Calculated properties

* GaAl3As4 in P-43m: PBEsol+D3(BJ) hole mass (harmonic mean over directions) 0.173 m_e
* SnGeSi2O8 in Immm, uniaxial strain ε = -1% along [100]: r2SCAN meta-GGA hole mass (harmonic mean over directions) 1.340 m_e, energy relative to the unstrained cell 1.454 meV/atom, uniaxial stress, positive in tension -4.851 GPa
* AlBiO3 in R3m, ε_biax = +0.5% in the (0001) plane: DFT-LDA hole mass (harmonic mean over directions) 1.387 m_e, energy relative to the unstrained cell 0.735 meV/atom, mean in-plane stress, positive in tension 2.167 GPa
* Ga3In2AlN6 in Cm, uniaxial strain ε = +0.5% along [100]: GGA-PBE hole mass (harmonic mean over directions) 0.343 m_e, energy relative to the unstrained cell 0.201 meV/atom, uniaxial stress, positive in tension 1.095 GPa
* Ge2SbGaS5 in P3m1: GGA-PBEsol (remark: doubtful: the gap is so narrow that the bands may be inverted) hole mass (harmonic mean over directions) 0.641 m_e
* Ge2SSe in Pmn21, -0.8% biaxial strain in the (010) plane: DFT-LDA hole mass (harmonic mean over directions) 0.272 m_e
* Ga2InP2As in P3m1, P = 6 GPa: r2SCAN meta-GGA hole mass (harmonic mean over directions) 0.222 m_e
* NbTa2K3O9 in P-3m1: GGA-PBE (remark: doubtful) hole mass (harmonic mean over directions) 1.527 m_e
* Mn3CdLi2O8 in R-3m: GGA-PBE hole mass (harmonic mean over directions) 1.690 m_e, shear modulus (Hill average) 47.85 GPa, Young's modulus (Hill average) 121.5 GPa, elastic constant C11 222.8 GPa, elastic constant C12 73.29 GPa, elastic constant C13 30.58 GPa
* zinc silicon nitride in R-3m, [0001]–[11-20] shear strain: +3.6%: GLLB-SC hole mass (harmonic mean over directions) 0.661 m_e
* CuGaSiO4 in Cc: r2SCAN meta-GGA (remark: doubtful) hole mass (harmonic mean over directions) 5.317 m_e
* lithium metaborate in P2_1/c, ε_biax = -1% in the (001) plane: GGA-PBEsol (remark: doubtful) hole mass (harmonic mean over directions) 2.053 m_e